DFT results

orthorhombic Pca2_1 ZrO2 with La and Al on 3.12% and 3.12% of the cation sites and compensating V_O on 1.56% of the O sites, stress-free, one quasi-random Zr30LaAlO63 cell by HSE06 -> ⟨ε^S⟩, static relative permittivity 25.2, ε_a at fixed strain (static, long axis) 22.1, static dielectric tensor component ε_22 at constant strain 25.8, static relative permittivity ε_r along the polar c-axis at constant strain 27.6
Si-doped t-ZrO2 (P42/nmc, 18.8% Si on cation sites), stress-free, one quasi-random Zr26Si6O64 cell by r²SCAN (remark: the same calculation in r2SCAN+rVV10 missed its lab check; the tetragonal cell is distorted, and is tetragonal only on average) -> ⟨ε^S⟩, static relative permittivity 24.6, smallest principal static relative permittivity, strain-clamped 19.9, intermediate principal static dielectric constant at constant strain 23.6, largest principal static ε_r at constant strain 30.5